{"formula": "TiO2(001) (anatase, hydroxylated, terminal OH at 4.7 nm⁻²)", "case": "Ti atom (in C2H7O3Ti; bonded to 3 O, and to 2 O of the surface) of the adsorbed product of the step O-Ti(OMe)3* + H2O → O-Ti(OH)(OMe)2* + MeOH (earlier: Ti(OMe)4 monomer binds at O-H and loses OMe as MeOH), adsorbed at an areal density of 0.78/nm²", "xc": "HSE06 ΔSCF on r2SCAN+rVV10 geometries", "remark": "not checked against measurements; the real surface's full reconstruction is left out; the product may have lower forms; less sure for a transition metal in a compound", "core-level Ti 2p3/2 binding-energy shift (relative to Ti bonded to 4 O in gaseous Ti(OMe)4) [eV]": 0.48}
{"formula": "bare, unpassivated (100) TiN", "case": "Ti atom (bonded to 4 F, and to N of the surface) of intact adsorbed TiF4, adsorbed at an areal density of 0.86/nm²", "xc": "PBEsol ΔSCF on r2SCAN+rVV10 geometries", "remark": "not checked against measurements; less sure for a transition metal in a compound", "XPS chemical shift of Ti 2p3/2 vs. Ti bonded to 4 F in TiF4(g) (adsorbate-free surface work function added) [eV]": -8.62}
{"formula": "TiSi2(001) (Strukturbericht C54, clean surface)", "case": "surface Ti atom (bonded to 8 Si, and to C and Co of the adsorbate; 0.1 Å below the adsorbate-free surface's top heavy atom) beside reacted Co(CO)3(NO) (split into C3CoO3 (on Si and Ti), N (on Si and Ti) and O (on Si and Ti)), adsorbed at an areal density of 0.64/nm²", "xc": "RPBE ΔSCF on r2SCAN+rVV10 geometries", "remark": "its lab check passed, but had no case like this; the thin slab distorts; the surface is metastable, as it has a lower form; other products may be lower", "ΔBE(Ti 2p3/2) vs. the substrate peak [eV]": 0.49}